DFT-r2SCAN predicts that the 16 non-hydroxyl O atoms (those within 4 Å of the defect) at an O vacancy holding two H (charge +2; as one H on metal and a hydroxyl; the missing O was bonded to 2 In, 1 Ga and 1 Zn; nearest metals Ga at 1.7 Å, Zn at 2.2 Å, In at 2.3 Å, In at 2.3 Å and In at 3.7 Å) in amorphous InGaZnO4 (cooled at 270 K/ps) (remark: not checked against measurements; a learned potential made the glass; without the cell's charged background, about 0.2 eV higher per unit of positive charge) has an average defect-induced change in the initial-state O 1s binding energy of the same atoms of 0.29 eV.